DFT results

| Formula | Theory | Shortest distance across the interface [Å] | Interfacial dipole energy [eV] |
|---|---|---|---|
| P63/mmc NiSb(10-10) on P-3m1 CaZn2P2(10-11) | r2SCAN+rVV10 | 2.63 | 0.75 |